Simulation summary

Formula & Space group & Functional & Electron band mass [m_e] \\
\hline
PbBi$_2$ZrO$_6$ & #155 & DFT-PBEsol & 3.02 \\